First-principles data

| Compound | Case | Theory | ⁶⁹Ga quadrupole coupling constant [MHz] | Local spin population from Voronoi analysis [electrons] |
|---|---|---|---|---|
| GaN (gallium nitride) | vacancy–F defect pair (V_Ga–F_N), charge 0, spin 1/2, about C1 symmetry, nucleus: Ga with 4 N at 1.93 to 1.95 Å, 1.93 Å from the atom with the most spin | r²SCAN on HSE06 geometries | 7.57 | -0.003 |